Simulation summary

formula & case & theory & remark & result \\
\hline
the Σ3 (441)/(225)[1-10] asymmetric tilt grain boundary in CsCl-type RhAl & - & LAK + Landauer transport & the same calculation in r2SCAN missed its lab check on pure metals' clean boundaries & specific resistance 4.31 fΩ m²; electron reflection coefficient R (mean), (441) side incidence 63.3 %; electron reflection coefficient R (mean), (225) side incidence 64.5 %; G/A (Landauer) 0.1484 ×10¹⁵ S/m² \\
In-Ga-Zn oxide (amorphous, 3:2:1 metal atomic ratio) & O atom (bonded to 3 In and 1 Ga; 3.95 Å from the defect) at an O vacancy (charge 0; the missing O was bonded to 3 In and 1 Ga; nearest metals In at 1.4 Å, Ga at 2.1 Å, In at 2.3 Å, In at 2.6 Å and Zn at 3.3 Å) & LAK on r2SCAN geometries & such values missed their lab check; a learned potential made the glass; it may ionize in a larger cell & C_Q(¹⁷O) 1.79 MHz \\